DFT results

rev-vdW-DF2//r2SCAN+rVV10 gives the etch step (*N)2(*NH)SiF + COF2(g) → (*N)2SiF2 + *NH(COF) (COF2 breaking the Si-N back bond (to *NH)) on (0001) surface of β-Si3N4 terminated by F (6.0 nm⁻²) and NH (6.0 nm⁻²) (1.50 nm² supercell) (remark: r2SCAN+rVV10 missed its lab check on barriers) an activation energy from the adsorbed state of 2.48 eV, a transition-state energy relative to the separated reactants of 2.20 eV, a reverse activation barrier of 0.54 eV and a ΔE‡_overall (maximum of Ej − Ei with state j after state i) of 2.48 eV. rev-vdW-DF2//r2SCAN+rVV10 predicts that the etch step Br(g) → Br (on its neighbour Ge), with none of the surface's bonds parted (the first reaction of Br• near the Ge-Ge back bond of (*Ge)GeBr3; once the site has reacted with 2 HBr) on germanium (100)-(2×1) with a single hydrogen on each dimer atom (surface unit cell of 1.28 nm²) (remark: r2SCAN+rVV10 missed its lab check on barriers; a barrierless path may exist; a lower path may exist; another bond may react more easily; its electronic state is in doubt; semilocal DFT tends to lower or remove radicals' barriers; the etchant has already bound at the start; the saddle may be that of another motion) has a transition-state energy relative to the initial state of the path of 0.40 eV. HSE06-D3(BJ)//r2SCAN+rVV10 with a ωB97M-V cluster correction gives the reaction O-H* + Al2Me6 → O-Al2Me5* + CH4 (first ligand exchange) on α-cristobalite SiO2(101) with a single-silanol surface concentration of 4.9 × 10¹⁴ cm⁻² (1.63 nm² surface cell) (remark: r2SCAN+rVV10 missed its lab check on barriers) a highest minimum-to-saddle barrier of 0.65 eV, a transition-state energy relative to the separated reactants of -0.19 eV, a backward barrier, taken as the largest minimum-to-saddle rise of 2.58 eV and a maximum rise in energy from any state to a later one on the full reaction and desorption profile of 0.65 eV. HSE06-D3(BJ)//r2SCAN+rVV10 predicts that the etch step *GaF + *NH + HCl(g) → *GaF-Cl + *NH-H (HCl splitting its H-Cl bond over GaF and NH) on F/H-terminated GaN(10-10) (one F per surface Ga, one H per surface N) (0.99 nm² supercell) (remark: not checked against measurements) has an activation energy from the adsorbed state of 2.03 eV, a transition-state energy relative to the separated reactants of 1.55 eV and a reverse activation barrier of 0.59 eV.